DFT results

r2SCAN meta-GGA run on Rh-Sn-Pb compound Rh10SnPb (space group C2/m), uniaxial strain ε = -1% along [100] finished: lowest zone-center optical phonon frequency (negative if imaginary) = 70.82 cm^-1